PBEsol on r²SCAN+rVV10 geometries predicts that a freestanding (111)-oriented ZrO₂ thin film 8 cation layers thick, cut from the ferroelectric orthorhombic Pca2_1 phase (polar along c, each face carrying 4 H₂O per 46 Å² surface cell) (remark: not checked against measurements) has an energy of the crystal that it was cut from relative to the bulk monoclinic (P21/c) phase of 52.3 meV per cation.
r²SCAN on r²SCAN+rVV10 geometries predicts that a free-standing (101) film of 8 cation layers cut from polar orthorhombic (Pca21) Hf0.5Zr0.5O2 (polar axis c, Hf and Zr in alternate planes, with 3 H2O taken up on each face per 37 Å² cell) (remark: not checked against measurements) has an energy of the crystal that it was cut from relative to the bulk monoclinic (P21/c) phase of 54.6 meV per cation.
LDA on r²SCAN+rVV10 geometries gives an unsupported (111) nanosheet of 5 cation layers taken from the cubic P-43m polymorph of HfO₂ (in-plane lattice relaxed, with areas as cut, bare, held to its symmetry) (remark: not checked against measurements) an energy of the crystal that it was cut from relative to the bulk monoclinic (P21/c) phase of 127.7 meV per cation.